Computed values

Compound & Space group & Theory & Result \\
\hline
HgH$_{2}$S & C2/m & r²SCAN+rVV10 & calculated band gap 1.41 eV \\
Ti2Fe4Ga3 & P-3m1 & r2SCAN meta-GGA & nearest neighbours (Fe–Fe) 2.40 Å; nearest neighbours (Fe–Ga) 2.45 Å; nearest neighbours (Ti–Fe) 2.45 Å \\
barium zinc tin silicide BaZn$_{2}$SnSi & I4mm & r2SCAN meta-GGA & unscreened plasma energy of free electrons 3.65 eV; least unscreened plasma energy over polarisations 2.78 eV; lowest plasmon 12.25 eV; sunlight absorbed by an opaque piece 46 %; daylight through a 10 nm film 18 %; width of hyperbolic range 0.00 eV \\
beta-Rb2CO3 & Pnma & HSE06 hybrid DFT & calculated band gap 5.03 eV \\
barium yttrium plutonium oxide BaYPuO$_{6}$ & P-31c & r²SCAN+U & other spins edge below the valence band top 0.08 eV; other spins edge above the conduction band bottom 0.22 eV \\
Hf$_{5}$ZrRu$_{6}$ intermetallic & Cmmm & r2SCAN meta-GGA & wavelength (dip in reflectance) 440 nm; reflectance (dip in reflectance) 46 % \\
Cr$_{3}$Rh$_{2}$Ir$_{3}$ intermetallic & Immm & r2SCAN meta-GGA & sizes of spin moments (with spin-orbit coupling, Rh) 0.31 μB; net spin moment (with spin-orbit coupling) 2.10 μB per formula unit \\
barium americium tantalum oxide Ba$_{2}$AmTaO$_{6}$ & C2/m & r2SCAN meta-GGA & electron density of states mass 4.2 m_e; effective density of conduction states at 300 K 2.2e+20 per cm³; distance to the next conduction band of its spin 1.53 eV; distance to the conduction bottom of the other spin 1.45 eV; hole mass 3.7 m_e; hole density of states mass 4.5 m_e \\